DFT results

When the dissociation of SiI2N(C(CH3)(NCH(CH3)2))(CH(CH3)2)* into SiIN(C(CH3)(NCH(CH3)2))(CH(CH3)2)* and I* on the Si-terminated CoSi2(111) surface is calculated with rev-vdW-DF2, the Si-I distance in the transition state (breaking bond) is 3.09 Å, the magnitude of the transition state's imaginary frequency (rigid slab) is 34 cm-1, the net Bader charge on the adsorbate in the transition state is -0.37 e and the zero-point correction to the forward barrier is -0.02 eV.
We ran rev-vdW-DF2 on the surface reaction SiH2I2* → SiH2I* + I* on the Si-terminated PtSi(011) surface (axes b < a < c) and found that its Si-I distance in the transition state (breaking bond) is 2.72 Å, its magnitude of the transition state's imaginary frequency (rigid slab) is 106 cm-1, its net Bader charge on the adsorbate in the transition state is 0.03 e and its zero-point correction to the forward barrier is -0.04 eV.
We ran rev-vdW-DF2 on the surface reaction SiFI* → SiF* + I* on the Ni-terminated δ-Ni2Si(100) surface (axes b < a < c) (remark: the saddle is mainly another motion than the bond's breaking) and found that its Si-I distance in the transition state (breaking bond) is 3.80 Å, its magnitude of the transition state's imaginary frequency (rigid slab) is 38 cm-1, its net Bader charge on the adsorbate in the transition state is 0.17 e and its zero-point correction to the forward barrier is 0.00 eV.